Simulation summary

[LDA] Bi₂GeTe₄, 2D sheet, bilayer, 180° twist, Te on top of Te: interlayer binding energy Eb of the two sheets = 0.103 J/m²
[MACE-MPA-0+D3(BJ) (machine-learned potential)] MoSTe, 2D sheet, double layer, interlayer rotation 180°, S at the Mo top site: interlayer binding energy Eb of the two sheets = 0.508 J/m²
[PET-OMAD-S+D3(BJ) (machine-learned potential)] BiInSeTe₂, 2D sheet, double layer, interlayer rotation 180°, Te at the In top site: interlayer binding energy Eb of the two sheets = 0.691 J/m²
[PET-OMAD-S+D3(BJ) (machine-learned potential)] GaSe, sheet, two layers, parallel, Se over a hollow: interlayer binding energy Eb of the two sheets = 0.469 J/m²